{"formula": "ordered Hf0.5Zr0.5O2", "sg": "Pc", "case": "F_O-C_O complex, polar orthorhombic phase, Hf and Zr in alternate (001) planes, charge -2, spin 1/2, on the O site with 1 Hf and 2 Zr at a mean 2.11 Å and the O site with 2 Hf and 2 Zr at a mean 2.19 Å, about C1 symmetry, nucleus: C with 2 Zr at 2.09 to 2.15 Å and 2 Hf at 2.12 to 2.14 Å, part of the defect, 4.67 Å from the atom with the most spin", "xc": "r2SCAN on HSE06 geometries", "remark": "in a test radical the isotropic part was over 25% off the all-electron value", "carbon-13 contact hyperfine coupling [MHz]": -0.07, "dipolar part of the ¹³C hyperfine interaction, (A∥ − A_iso)/2 [MHz]": 0.13}
{"formula": "4H-SiC", "sg": "P6_3mc", "case": "C_i-Ga_Si complex, 4H polytype, charge 0, spin 1/2, on the quasi-cubic site of Si, about Cs symmetry, nucleus: C with 3 Si at 1.85 to 1.86 Å and 1 Ga at 1.96 Å, 2.86 Å from the atom with the most spin, mean of 2 alike", "xc": "PBEsol on HSE06 geometries", "carbon-13 contact hyperfine coupling [MHz]": 8.31, "dipolar part of the ¹³C hyperfine interaction, (A∥ − A_iso)/2 [MHz]": 1.18, "spin density integrated over the atom's Voronoi cell [electrons]": 0.010}
{"formula": "diamond (C)", "case": "V_C-Mg_C complex, charge +1, spin 3/2, about C2h symmetry, nucleus: C with 4 C at 1.53 to 1.55 Å, 2.4 Å from the atom with the most spin, mean of 2 alike", "xc": "PBEsol on HSE06 geometries", "remark": "a state with opposed spins is lower; the ground state is unsure; not a gapped ground state in this method", "carbon-13 contact hyperfine coupling [MHz]": 7.37, "dipolar part of the ¹³C hyperfine interaction, (A∥ − A_iso)/2 [MHz]": 1.57, "spin density integrated over the atom's Voronoi cell [electrons]": 0.034}
{"formula": "monoclinic ZrO2", "case": "N_O-C_O complex, charge +2, spin 1/2, on the O site with 3 Zr at a mean 2.09 Å and the O site with 3 Zr at a mean 2.09 Å, about C1 symmetry, nucleus: C with 1 N at 1.23 Å and 2 Zr at 2.29 to 2.41 Å, part of the defect and with the most spin", "xc": "r2SCAN on HSE06 geometries", "remark": "in a test radical the isotropic part was over 25% off the all-electron value", "carbon-13 contact hyperfine coupling [MHz]": 39.8, "dipolar part of the ¹³C hyperfine interaction, (A∥ − A_iso)/2 [MHz]": 37.9}